| Crystal | Symmetry | System | Theory | Result |
|---|---|---|---|---|
| lithium orthoniobate | C2/m | - | WC | computed energy gap 2.2 eV |
| La4Pd2Zn2BC | I4/mmm | -1.2% [100] uniaxial strain | r²SCAN | c-axis lattice parameter 8.069 Å; mass density 6.580 g/cm³; mean NN distance 2.488 Å; distance from boron to the closest atom in its first coordination shell 1.942 Å; longest B–X distance (X = first-shell neighbor) 1.942 Å; mean transverse normal strain 0.438 % |
| zirconium monotelluride | P4/nmm | - | GGA-PBEsol | mass density 7.616 g/cm³; mean NN distance 2.911 Å; lattice parameter along the a axis 3.759 Å; c-axis lattice parameter 6.752 Å; average nearest-neighbor distance at the 6-coordinate Te site 3.058 Å |
| CdZn3S4 | P-4m2 | - | r²SCAN | formation energy from the elements -0.9 eV per atom |